compound, system, theory, remark, result
clean Si(001)-2×1 with +1.5% in-plane biaxial strain, "reaction Ge2H6(g) → GeH3* + GeH3* (dissociative adsorption; the two halves go to facing atoms of two dimer rows) at whichever two nearby dimer atoms give the lowest path (bare Si and bare Si), 2.44 nm² cell", rev-vdW-DF2//r2SCAN+rVV10, r2SCAN+rVV10 missed its lab check on barriers; a barrierless path may exist; a spin crossing wasn't calculated; the path was followed in a higher electronic state, activation barrier (from the adsorbed state) 0.41 eV; transition-state energy (relative to the separated reactants) -0.08 eV; reverse barrier 1.89 eV; overall barrier (largest rise from any state to a later one) 0.41 eV
amorphous SiO2 with 4.1 OH per nm², "etch step (*O)2SiF2 + HF(g) + HF(g) → (*O)SiF3 + *OH + HF(g) (HF breaking the Si-O back bond, with a second HF as the proton's relay; once the site has reacted with 1 HF), at a site where one Si atom starts bonded to F at 1.57, F at 1.58, O at 1.59, O at 1.61 Å, 1.45 nm² cell", ωB97M-V//r2SCAN+rVV10 with a CCSD(T) cluster correction, "r2SCAN+rVV10 missed its lab check on barriers; one patch of a glass that a learned potential made; one site of one small amorphous model; the surface is metastable, as it has a lower form", activation barrier (from the adsorbed state) 1.49 eV; transition-state energy (relative to the separated reactants) 0.33 eV; reverse barrier (from the adsorbed products) 1.41 eV